According to DFT-r2SCAN, gallia in C2/m (β-gallia-type structure, axes b < c < a, β = 104°, in biaxial tension in (100), equal strains in the plane, free along its normal) (remark: past the first instability in r2SCAN) has an in-plane normal stress (along [010], at the highest stress, positive in tension) of 15.6 GPa, an in-plane normal stress (perpendicular to [010] in the plane, at the highest stress, positive in tension) of 15.9 GPa, a shortest Ga-O distance (among the unstrained crystal's neighbours, at the highest stress) of 1.87 Å and a longest Ga-O distance (among the unstrained crystal's neighbours, at the highest stress) of 2.36 Å.

According to ωB97M-V//r2SCAN+rVV10, the N adatom on H-terminated Si(111), each top Si atom bearing one H (coverage 0.87 per nm²) (remark: not checked against measurements; at best metastable, as a reacted form is lower in r2SCAN+rVV10; a bond of the surface opens) has an adsorption energy (negative if bound) of -3.99 eV and an adsorption energy (against half a free N2 molecule) of 1.01 eV.

According to rev-vdW-DF2, an ordered monolayer of the aminosilane C6H17NSi (O-H* + R-SiMe2(NMe2) → O-SiMe2R* + HNMe2, R = ethyl) on hydroxylated α-Al2O3(0001), with 15.3 bridging OH per nm² (3.41 molecules per nm², 2 per cell) (remark: this kind of calculation missed its lab check; such changes were mostly too negative) has a change in work function on coating (the step in the vacuum level, with no band bending) of 0.50 eV.

According to r2SCAN with HSE06 band edges, Cu_{Y} in cubic yttrium(III) oxide in Ia-3 (on the 8a site with 6 O neighbours at a mean 2.28 Å) (remark: the carriers may be the host's own; a charge may not be stable; this method missed its lab check) has a highest stable charge of 2 e.

According to r2SCAN+rVV10, perovskite-structured SrTiO3 ((110) film at -3% biaxial strain, space group Imm2, pseudocubic axes a ≤ b) (remark: not checked against measurements; functionals disagree on whether it's polar; the cell is polar, so this may be a frozen ferroelectric's response; omits the quantum motion that keeps real SrTiO3 non-polar) has an ionic polarization from formal charges of 5.0 μC/cm².

At the scalar-relativistic Hartree-Fock level, a single gas-phase pair of neutral Sn and Hg atoms (lowest electronic state found, relative to the separate atoms) (remark: not checked against measurements) shows an interaction energy (1.5 Å apart) of 41.53 eV, an interaction energy (1.6 Å apart) of 27.46 eV, an interaction energy (1.8 Å apart) of 12.10 eV, an interaction energy (2 Å apart) of 5.320 eV, an interaction energy (2.2 Å apart) of 2.279 eV and an interaction energy (2.4 Å apart) of 0.910 eV.

According to harmonic transition-state theory on RPBE//rev-vdW-DF2, decomposition of adsorbed CH2CCHCCH to adsorbed CH2CCHC and adsorbed CH on Al-terminated θ-CuAl2(001) (remark: the surface itself rearranges) has a log10 of the backward rate constant in s⁻¹ (300 °C, per site at unit coverages) of -0.6.

At the optB88-vdW//rev-vdW-DF2 level, the reaction MoCp(CO)(NO)* → MoCp(CO)* + NO* on Mo(110) (remark: the same calculation in rev-vdW-DF2 missed its lab check; an earlier saddle may be higher) shows an activation barrier from the adsorbed reactant of 0.89 eV.

According to r2SCAN + Landauer transport, Ru substituting for Al at the Σ3 (112)[1-10] symmetric tilt grain boundary in CsCl-type NiAl (1.24 solute atoms per nm²) (remark: this method missed its lab check on pure metals' clean boundaries; a lower, rearranged form isn't counted; may not be converged) has a specific resistance added to the clean boundary's of 0.171 fΩ m², a specific resistance of 0.462 fΩ m², a mean electron reflection probability of 32.6 % and a Landauer conductance per area of 0.7056 ×10¹⁵ S/m².

At the ωB97M-V//ωB97X-D3(BJ) level, the gas-phase dissociative electron attachment e⁻ + InMe(NiPr2) → InMe⁻ + NiPr2 (remark: not checked against measurements) shows a thermochemical threshold energy at 0 K of 0.93 eV.

At the PBE0-D3(BJ)/SMD//B3LYP-D4 level, the Si-N bond-breaking reaction in wet etching of silicon nitride (modeled as a SiF3-N(SiH3)2 cluster) by aqueous HF2⁻ with NH4⁺ (3 further explicit waters, etchant at 1 mol/L, its parts already together, associative path) (remark: this method missed its lab check; the change with temperature is unreliable; rough, as its top isn't a saddle; ωB97M-V's Si-N barriers are far below those from measured etch rates) shows a log10 of the Eyring rate per bond in s⁻¹ (80 °C, 1 mol/L of preassociated etchant) of 6.0.

According to detailed balance with unit sticking on rev-vdW-DF2, CH3F adsorbed on Si-terminated tetragonal WSi2(112) (remark: this method missed its lab check on binding energies) has a log10 of the desorption rate constant in s⁻¹ (200 °C) of 12.1, a log10 of the desorption rate constant in s⁻¹ (300 °C) of 12.3 and a log10 of the desorption rate constant in s⁻¹ (400 °C) of 12.4.

At the LAK on r2SCAN geometries level, a Zn atom (bonded to 4 O at 1.90 to 2.04 Å) (the higher in coupling of 2 such) in amorphous In-Zn oxide (In:Zn = 1:3) (defect-free, quenched sample 2) (remark: such values missed their lab check; a learned potential made the glass) shows a quadrupole coupling C_Q of ⁶⁷Zn of 18.7 MHz.

At the r2SCAN+rVV10 level, Hf0.5Zr0.5O2:Ba (Pca2₁, 9.38% cation-site substitution, 4.69% of O sites vacant for charge balance) (stress-free, one quasi-random Zr15Hf14Ba3O61 cell, single domain, axis 1 the long one and 3 along the polarization as counted from fluorite) (remark: not checked against measurements; a more distorted form of the stress-free polar phase is lower) shows an elastic constant C11 of 320 GPa, an elastic constant C22 of 288 GPa, an elastic constant C33 of 317 GPa, an elastic constant C23 of 103 GPa, an elastic constant C13 of 122 GPa and an elastic constant C12 of 134 GPa.

At the ωB97M(2)//PBE0-D3(BJ) level, the gas-phase reaction BiPh3 + HF → BiPh2F + C6H6 (remark: not checked against measurements) shows a reaction enthalpy at 298 K of -58.3 kJ/mol.

According to r2SCAN+rVV10, a free-standing (111) film of 8 cation layers cut from non-polar orthorhombic (Pbcn) ZrO2 (indexed on a 5.0 × 5.6 × 5.2 Å cell, bare) (remark: not checked against measurements; the Pbcn crystal isn't quite a minimum; it may have no barrier to the lower form; only metastable) has a mean cation Bader charge in cation layer 1 (counted from the surface, mean of both faces) of 2.64 e, a mean cation Bader charge in cation layer 2 (counted from the surface, mean of both faces) of 2.69 e, a mean cation Bader charge in cation layer 3 (counted from the surface, mean of both faces) of 2.69 e and a mean cation Bader charge in cation layer 4 (counted from the surface, mean of both faces) of 2.69 e.